{"compound": "TaNbZn₄Tl₂", "space_group": "P4/mmm", "system": "1:1 superlattice", "method": "PBEsol", "computed electronic band gap [eV]": 0.00}
{"compound": "Ta₄WRu₃", "space_group": "P4/mmm", "method": "r²SCAN+SOC", "electronic density of states near the Fermi level (within about 0.4 eV) [states/eV per atom]": 0.832}
{"compound": "Ti₂Ni₃CuGa₂", "space_group": "P3m1", "method": "PET-OMat-S (machine-learned potential)", "incompressibility [GPa]": 146}
{"compound": "SrAgBiS3", "space_group": "P21/m", "method": "PBEsol0", "computed electronic band gap [eV]": 2.52}